DFT results

compound; symmetry; system; theory; surface energy γ [J/m²]
zinc diphosphide (1 1 0); Pna2_1, orthorhombic; Zn-terminated, with ZnP2 beneath; r2SCAN meta-GGA; 0.81
molybdenum triboride (01-12); R-3m, rhombohedral; terminated by half a layer of B, with MoB2 beneath; r2SCAN meta-GGA; 2.77
PbSr (0 0 1); Cmcm, orthorhombic; PbSr-terminated, with PbSr beneath; r2SCAN meta-GGA; 0.54
Ga2O6Sr3 (1 0 1); I4/mmm, tetragonal; GaO-terminated, with O beneath; r2SCAN meta-GGA; 0.93
copper selenite (0 0 1); P-1, triclinic; terminated by half a layer of Cu, with SeO beneath; r2SCAN meta-GGA; 0.26
K8Na3Tl13 (01-12); R-3m, rhombohedral; terminated by half a layer of Na, with K beneath; r2SCAN meta-GGA; 0.33
N2Ti5 (3 0 1); C2/c, monoclinic; terminated by Ti0.5N0.5 (out of Ti3N2), with half a layer of Ti, half a layer of Ti, Ti2.5N1.5 (out of Ti3N2) and Ti beneath; r2SCAN meta-GGA; 2.66
Ni5O6; C2/m; (10-1) surface, ending in Ni5O6 over Ni5O6; r2SCAN meta-GGA; 0.93